Computed values

Compound; System; Theory; Remark; ¹⁷O quadrupolar coupling constant C_Q [MHz]
amorphous phase of InGaZnO₄ (270 K/ps quench); "O atom (bonded to 1 In and 2 Ga; 2.92 Å from the defect) at an O vacancy holding one H (charge +1; as H on metal; the missing O was bonded to 2 In and 2 Ga; nearest metals Ga at 1.8 Å, In at 2.1 Å, Ga at 2.3 Å, In at 2.5 Å and In at 3.6 Å)"; HSE06 on r2SCAN geometries; "such values missed their lab check; a learned potential made the glass"; 5.31